zincblende zinc(II) sulfide (space group F-43m, No. 216), Al-vacancy pair (Al_Zn–Va_Zn), q = -1; r2SCAN; Bader charge of S (one atom 1.3 Å from the defect's centre): -1.16 e; Bader charge of S (mean over 2 atoms 2.9 Å from the defect's centre): -0.89 e; Bader charge of S (mean over 2 atoms 3.0 Å from the defect's centre): -1.17 e; Bader charge of Zn (mean over 2 atoms 3.2 Å from the defect's centre): 0.94 e; Bader charge of Zn (mean over 2 atoms 3.3 Å from the defect's centre): 0.93 e; Bader charge of S (one atom 3.9 Å from the defect's centre): -0.89 e